tetragonal Sr2MnTe2F2 [P-4m2, tetragonal] was studied in GGA-PBEsol, where its theoretical largest E_g near the Fermi energy equals 1.106 eV and its theoretical energy of the lowest unoccupied state relative to the highest occupied state equals 1.106 eV.

Within r2SCAN+D4, a neutral In interstitial in InGa7Te2Se6 [P3m1] (48-atom cell, from the pure elements) is found to have a ΔE_f of 1.64 eV.